Ge5Si3C6 (space group Cm) by PET-OMat-S (machine-learned potential) -> Voigt–Reuss–Hill shear modulus 103.7 GPa, Hill-averaged Young's modulus 251.3 GPa, ν_VRH 0.212, H_V (empirical estimate) 15.65 GPa, aggregate compressional wave velocity V_P 7.746 km s⁻¹, transverse sound velocity v_t of the polycrystalline aggregate 4.681 km s⁻¹
Li2BrI (space group P4/mmm) by DFT-PBEsol -> Voigt–Reuss–Hill shear modulus 16.29 GPa, Hill-averaged Young's modulus 40.29 GPa, elastic stiffness c11 47.86 GPa, elastic stiffness c12 13.73 GPa, elastic stiffness c13 14.32 GPa
Al7P4As3 (space group R3m) by MACE-MPA-0 (machine-learned potential) -> Voigt–Reuss–Hill shear modulus 39.88 GPa, Hill-averaged Young's modulus 104.3 GPa, elastic stiffness c11 152.2 GPa, elastic stiffness c12 63.60 GPa, elastic stiffness c13 53.89 GPa, elastic stiffness c33 166.0 GPa
Rh3Ni3Cu2Al8 (space group P4/mmm) by PET-OMat-S (machine-learned potential) -> Voigt–Reuss–Hill shear modulus 65.05 GPa, Hill-averaged Young's modulus 171.4 GPa, elastic stiffness c11 269.5 GPa, elastic stiffness c12 62.37 GPa, elastic stiffness c13 139.4 GPa, elastic stiffness c33 189.2 GPa
Nb10Si7 (space group P-31m) by PET-OMat-S (machine-learned potential) -> Voigt–Reuss–Hill shear modulus 101.7 GPa, Hill-averaged Young's modulus 257.0 GPa, elastic stiffness c11 336.4 GPa, elastic stiffness c12 116.3 GPa, elastic stiffness c13 97.79 GPa, elastic stiffness c33 338.1 GPa
Ta2CrCu (space group P4/mmm) by PET-OMat-S (machine-learned potential) -> Voigt–Reuss–Hill shear modulus 64.46 GPa, Hill-averaged Young's modulus 174.5 GPa, elastic stiffness c11 292.6 GPa, elastic stiffness c12 153.3 GPa, elastic stiffness c13 157.2 GPa, elastic stiffness c33 265.3 GPa
PdCo3Mn4 (space group P4/mmm) by PET-OMat-S (machine-learned potential) -> Voigt–Reuss–Hill shear modulus 75.42 GPa, Hill-averaged Young's modulus 200.3 GPa, elastic stiffness c11 249.8 GPa, elastic stiffness c12 135.9 GPa, elastic stiffness c13 177.8 GPa, elastic stiffness c33 296.3 GPa
Ta2PdGe2 (space group C2/m) by MACE-MPA-0 (machine-learned potential) -> Voigt–Reuss–Hill shear modulus 36.78 GPa, Hill-averaged Young's modulus 103.5 GPa, ν_VRH 0.407, aggregate compressional wave velocity V_P 4.332 km s⁻¹, transverse sound velocity v_t of the polycrystalline aggregate 1.716 km s⁻¹, Debye temperature from elastic constants 228.2 K
ZnNi7 (space group Fm-3m) by MACE-MPA-0 (machine-learned potential) -> Voigt–Reuss–Hill shear modulus 81.79 GPa, Hill-averaged Young's modulus 214.4 GPa, elastic stiffness c11 249.1 GPa, elastic stiffness c12 158.7 GPa, elastic stiffness c44 121.6 GPa, ν_VRH 0.311
InScZn3Se6 (space group R3) by SevenNet-0 (machine-learned potential) -> Voigt–Reuss–Hill shear modulus 14.44 GPa, Hill-averaged Young's modulus 37.59 GPa, elastic stiffness c11 56.51 GPa, elastic stiffness c12 29.72 GPa, elastic stiffness c13 17.09 GPa, elastic stiffness c33 47.68 GPa
Pb2Cd2SeTe3 (space group I4/mmm) by PET-MAD-S 1.6 (machine-learned potential) -> Voigt–Reuss–Hill shear modulus 23.25 GPa, Hill-averaged Young's modulus 59.30 GPa, elastic stiffness c11 102.7 GPa, elastic stiffness c12 20.52 GPa, elastic stiffness c13 16.93 GPa, elastic stiffness c33 83.55 GPa
V7Ge (space group Pm-3) by PET-OMat-S (machine-learned potential) -> Voigt–Reuss–Hill shear modulus 74.68 GPa, Hill-averaged Young's modulus 196.7 GPa, elastic stiffness c11 281.5 GPa, elastic stiffness c12 127.6 GPa, elastic stiffness c44 73.21 GPa, ν_VRH 0.317
TlAu2Sb (space group P4/mmm) by SevenNet-l3i5 (machine-learned potential) -> Voigt–Reuss–Hill shear modulus 8.52 GPa, Hill-averaged Young's modulus 24.38 GPa, elastic stiffness c11 69.62 GPa, elastic stiffness c12 57.97 GPa, elastic stiffness c13 47.01 GPa, elastic stiffness c33 84.71 GPa
InGeSb (space group R3m) by PET-OMAD-S (machine-learned potential) -> Voigt–Reuss–Hill shear modulus 17.93 GPa, Hill-averaged Young's modulus 46.87 GPa, elastic stiffness c11 61.51 GPa, elastic stiffness c12 29.68 GPa, elastic stiffness c13 30.69 GPa, elastic stiffness c33 59.53 GPa
B3 titanium carbide by GFN1-xTB (tight binding) -> Voigt–Reuss–Hill shear modulus 41.42 GPa, Hill-averaged Young's modulus 115.6 GPa, relative energy (rocksalt phase = 0) 275.7 meV/atom, ν_VRH 0.395, aggregate compressional wave velocity V_P 7.581 km s⁻¹, transverse sound velocity v_t of the polycrystalline aggregate 3.158 km s⁻¹; vs observed: TiC (Fm-3m): shear modulus = 188 GPa (isotropic average), Young's modulus = 460 GPa (293 K), longitudinal speed of sound = 10.09 km/s (ceramic, 96% dense, pulse-echo ultrasonic), transverse speed of sound = 6.1 km/s (ceramic, 96% dense, pulse-echo ultrasonic); TiC (rock salt, Fm-3m): Poisson's ratio = 0.182
Sn4HgSe5 (space group I4/mmm) by PET-OMat-S (machine-learned potential) -> Voigt–Reuss–Hill shear modulus 18.00 GPa, Hill-averaged Young's modulus 47.60 GPa, elastic stiffness c11 77.23 GPa, elastic stiffness c12 47.47 GPa, elastic stiffness c13 20.73 GPa, elastic stiffness c33 74.70 GPa